Simulation summary

crystal; observed; theory; remark; result
interface of Zn0.125Cd0.875Se with Zn0.3125Cd0.6875S0.5625Se0.4375 (substrate: Zn0.25Cd0.75Se(001)); -; HSE06 + spin-orbit coupling; -; "ΔEc (Zn0.3125Cd0.6875S0.5625Se0.4375 relative to Zn0.125Cd0.875Se) 0.183 eV; ΔEv (Zn0.125Cd0.875Se relative to Zn0.3125Cd0.6875S0.5625Se0.4375) 0.193 eV; calculated bandgap of Zn0.125Cd0.875Se 1.44 eV; calculated bandgap of Zn0.3125Cd0.6875S0.5625Se0.4375 1.81 eV"
interface of AlSb with In0.3125Ga0.6875As0.1875Sb0.8125 (substrate: AlSb(001)); -; HSE06 + spin-orbit coupling; -; "ΔEc (In0.3125Ga0.6875As0.1875Sb0.8125 relative to AlSb) -0.884 eV; ΔEv (AlSb relative to In0.3125Ga0.6875As0.1875Sb0.8125) -0.404 eV; calculated bandgap of AlSb 1.54 eV; calculated bandgap of In0.3125Ga0.6875As0.1875Sb0.8125 0.255 eV"
interface of In0.5Ga0.5Sb with In0.125Al0.875As0.5Sb0.5 (substrate: GaSb(001)); -; HSE06 + spin-orbit coupling; -; "ΔEc (In0.125Al0.875As0.5Sb0.5 relative to In0.5Ga0.5Sb) 0.336 eV; ΔEv (In0.5Ga0.5Sb relative to In0.125Al0.875As0.5Sb0.5) 0.729 eV; calculated bandgap of In0.5Ga0.5Sb 0.328 eV; calculated bandgap of In0.125Al0.875As0.5Sb0.5 1.39 eV"
interface of KNbO3 with LaScO3 (substrate: LaScO3(001)); -; a dielectric-dependent hybrid + spin-orbit coupling; this method failed a lab check: barrier for electrons; ΔEc (LaScO3 relative to KNbO3) 3.10 eV
interface of Ge with Si0.71875Ge0.28125 (substrate: Ge(110)); -; HSE06 + spin-orbit coupling; -; "ΔEc (Si0.71875Ge0.28125 relative to Ge) -0.285 eV; ΔEv (Ge relative to Si0.71875Ge0.28125) 0.417 eV; calculated bandgap of Ge 0.716 eV; calculated bandgap of Si0.71875Ge0.28125 0.848 eV"
interface of Al0.1875Ga0.8125Sb with GaSb (substrate: GaSb(001)); -; HSE06 + spin-orbit coupling; -; "ΔEc (GaSb relative to Al0.1875Ga0.8125Sb) -0.127 eV; ΔEv (Al0.1875Ga0.8125Sb relative to GaSb) -0.0836 eV; calculated bandgap of Al0.1875Ga0.8125Sb 0.800 eV; calculated bandgap of GaSb 0.589 eV"
interface of In0.875Ga0.125As with In0.75Ga0.25As (substrate: In0.75Al0.25As(001)); -; HSE06 + spin-orbit coupling; -; "ΔEc (In0.75Ga0.25As relative to In0.875Ga0.125As) 0.0231 eV; ΔEv (In0.875Ga0.125As relative to In0.75Ga0.25As) 0.0390 eV; calculated bandgap of In0.875Ga0.125As 0.353 eV; calculated bandgap of In0.75Ga0.25As 0.415 eV"
interface of GaAs with GaAs0.9375P0.0625 (substrate: In0.125Al0.875As(001)); -; HSE06 + spin-orbit coupling; -; "ΔEc (GaAs0.9375P0.0625 relative to GaAs) 0.0268 eV; ΔEv (GaAs relative to GaAs0.9375P0.0625) 0.0143 eV; calculated bandgap of GaAs 1.14 eV; calculated bandgap of GaAs0.9375P0.0625 1.18 eV"
interface of AlAs0.5625P0.4375 with In0.5625Al0.0625Ga0.375P (substrate: GaAs(001)); -; HSE06 + spin-orbit coupling; -; "ΔEc (In0.5625Al0.0625Ga0.375P relative to AlAs0.5625P0.4375) 0.204 eV; ΔEv (AlAs0.5625P0.4375 relative to In0.5625Al0.0625Ga0.375P) -0.206 eV; calculated bandgap of AlAs0.5625P0.4375 1.91 eV; calculated bandgap of In0.5625Al0.0625Ga0.375P 1.91 eV"
interface of In0.5625Ga0.4375As with In0.875Ga0.125As (substrate: InP(001)); -; HSE06 + spin-orbit coupling; -; "ΔEc (In0.875Ga0.125As relative to In0.5625Ga0.4375As) -0.135 eV; ΔEv (In0.5625Ga0.4375As relative to In0.875Ga0.125As) -0.0962 eV; calculated bandgap of In0.5625Ga0.4375As 0.601 eV; calculated bandgap of In0.875Ga0.125As 0.369 eV"
β-Ga2O3/β-In0.5Ga1.5O3 on β-AlIn0.5Ga0.5O3(−201); -; a dielectric-dependent hybrid + spin-orbit coupling; -; "ΔEc (β-In0.5Ga1.5O3 relative to β-Ga2O3) -0.0680 eV; calculated bandgap of β-Ga2O3 4.87 eV; calculated bandgap of β-In0.5Ga1.5O3 4.56 eV"
interface of In0.5625Al0.4375As0.4375P0.5625 with In0.5Al0.5As (substrate: AlP0.375Sb0.625(110)); -; HSE06 + spin-orbit coupling; -; "ΔEc (In0.5Al0.5As relative to In0.5625Al0.4375As0.4375P0.5625) -0.0441 eV; ΔEv (In0.5625Al0.4375As0.4375P0.5625 relative to In0.5Al0.5As) -0.114 eV; calculated bandgap of In0.5625Al0.4375As0.4375P0.5625 1.54 eV; calculated bandgap of In0.5Al0.5As 1.38 eV"
interface of AlAs0.25Sb0.75 with InAs0.6875Sb0.3125 (substrate: AlSb(001)); -; HSE06 + spin-orbit coupling; a layer has next to no gap; "ΔEc (InAs0.6875Sb0.3125 relative to AlAs0.25Sb0.75) -1.11 eV; ΔEv (AlAs0.25Sb0.75 relative to InAs0.6875Sb0.3125) -0.181 eV; calculated bandgap of AlAs0.25Sb0.75 1.30 eV"
interface of AlAs with GaAs (substrate: GaAs(001)); the interface of GaAs with AlAs: conduction band offset 0.29 eV (AlAs's edge is the higher, 300 K), valence band offset 0.5 eV (in size, film, approximate value, MBE grown); HSE06 + spin-orbit coupling; -; "ΔEc (GaAs relative to AlAs) -0.0799 eV; ΔEv (AlAs relative to GaAs) -0.587 eV; calculated bandgap of AlAs 1.97 eV; calculated bandgap of GaAs 1.30 eV"
interface of GaSb with Al0.75Ga0.25As0.4375Sb0.5625 (substrate: GaSb(001)); -; HSE06 + spin-orbit coupling; -; "ΔEc (Al0.75Ga0.25As0.4375Sb0.5625 relative to GaSb) 0.164 eV; ΔEv (GaSb relative to Al0.75Ga0.25As0.4375Sb0.5625) 0.464 eV; calculated bandgap of GaSb 0.589 eV; calculated bandgap of Al0.75Ga0.25As0.4375Sb0.5625 1.22 eV"
interface of CaSn0.75Ge0.25O3 with Ca0.5Pb0.5Sn0.75Ge0.25O3 (substrate: SrTiO3(001)); -; a dielectric-dependent hybrid + spin-orbit coupling; this method failed a lab check: barrier for electrons; ΔEc (Ca0.5Pb0.5Sn0.75Ge0.25O3 relative to CaSn0.75Ge0.25O3) -0.296 eV